When rhombohedral C2Sc5 [R-3m] is calculated with DFT-r2SCAN, the cell volume per atom is 18.8 Å³/atom. When orthorhombic As3Ga5P2 [Cmc2_1] is calculated with a photovoltaic cell's simulation (drift-diffusion, with HSE06's gap and AMSET on r2SCAN's bands), the PCE under the lamp is 22.2 %, the FF (lamp illumination) is 75 %, the short-circuit photocurrent normalised to incident optical power from the lamp is 452 mA/W and the PV cell open circuit voltage under lamp irradiation is 0.66 V. We ran DFT-r2SCAN on tetragonal Mn4Os5Tc [P4/mmm] and found that its cell volume per atom is 13.6 Å³/atom. We ran DFT-r2SCAN on tetragonal Mn4N3 [P4/nmm] and found that its magnetic moment is 0.00 Bohr magnetons per atom. When orthorhombic Fe2IrMn [Amm2] is calculated with DFT-r2SCAN, the bulk modulus K is 195 GPa. We ran DFT-r2SCAN on orthorhombic GaNiTa [Cmcm] (ISPIN = 1) and found that its cell volume per atom is 13.7 Å³/atom. When monoclinic As6Ge2NbTa [C2/m] is calculated with r2SCAN+rVV10, the density ρ is 7.08 g/cm3, the decomposition energy ΔE_d (compound minus competing phases) is 64 meV atom⁻¹, the cohesive energy is 4.48 eV/atom and the density of states at the Fermi energy is 0.05 per eV per atom. In experiments on BiFeO3 (perovskite), the saturation moment per atom is 0.01 μB (in a saturating field, 5 K, weak ferromagnetism of canted antiferromagnet, epitaxial film, SQUID magnetometry). We ran DFT-HSE06 on β-bismuth ferrite and found that its magnetic moment is 0.00 Bohr magnetons per atom. We ran derived from the RPA on the spins' coupling (on r2SCAN+U's orbitals) on monoclinic CoCsO2 [C2/c] and found that its abs(E_FM − E(lowest non-FM order)) in the RPA is 245 meV per magnetic atom. When orthorhombic MoN4Sc2 [Pnma] is calculated with PET-MAD, harmonic, on a structure that the potential relaxed and DFT didn't, the frequency of the softest zone-centre optic mode with a machine-learning interatomic potential (negative when imaginary) is 82 cm⁻¹, the highest Γ-point phonon frequency without LO-TO splitting (machine-learning potential) is 921 cm⁻¹, the lowest cell-doubling zone-boundary phonon frequency (MLIP, imaginary modes shown as negative) is 59 cm⁻¹, the wavenumber of the largest imaginary mode from a machine-learned force field (written as negative, 0 if absent) is 0 cm⁻¹, the MLIP maximum phonon frequency is 928 cm⁻¹ and the first moment of the normalised phonon DOS from a machine-learned potential is 405 cm⁻¹. When ZnReCl6 [P-31c] is calculated with r2SCAN+rVV10, the density ρ is 4.15 g/cm3, the decomposition energy ΔE_d (compound minus competing phases) is -27 meV atom⁻¹ and the cohesive energy is 3.32 eV/atom. When Sc2Si5Sb3 [P21/m] is calculated with r2SCAN+rVV10, the cell volume per atom is 23.7 Å³/atom.